ZnIn2SnP4 (I-42m, No. 121) by HSE => calculated smallest direct gap 1.52 eV
CsK2Ho(PO4)2 (P-3m1, No. 164) by HSE (remark: 4f levels left out) => calculated smallest direct gap 6.95 eV
MgIn2SnN4 (I-42m, No. 121) by HSE => calculated smallest direct gap 1.31 eV
MgAl2SiN4 (Pmn21, No. 31) by HSE => calculated smallest direct gap 5.80 eV
Tl3GeTe3 (P-1, No. 2) by HSE => calculated smallest direct gap 1.24 eV
Tl2VF4 (I4/mmm) by HSE => calculated smallest direct gap 1.55 eV
AGGS (I-4, No. 82) by HSE => calculated smallest direct gap 3.24 eV [experiment: AgGaGeS4 (Fdd2): band gap 2.8 eV]
Ag3VO4 (I-42m) by HSE => calculated smallest direct gap 2.36 eV
MgZn2Te3 (Imm2, No. 44) by HSE => calculated smallest direct gap 2.56 eV
RaTa2O6 (Cmcm, No. 63) by HSE => calculated smallest direct gap 4.50 eV, calculated band gap with SOC 4.44 eV
Cu2SiSe3 (Cc, No. 9) by HSE => calculated smallest direct gap 1.45 eV
Ag2FeGeSe4 (Pmn21, No. 31) by HSE => calculated smallest direct gap 1.31 eV
Cd2ZnTe3 (Imm2, No. 44) by HSE => calculated smallest direct gap 1.73 eV
NaInTe2 (I4/mcm, No. 140) by r2SCAN+rVV10 => calculated smallest direct gap 1.12 eV
V2Si2O7 (P-1, No. 2) by HSE => calculated smallest direct gap 3.23 eV
Li5YS4 (P2/m) by HSE => calculated smallest direct gap 3.48 eV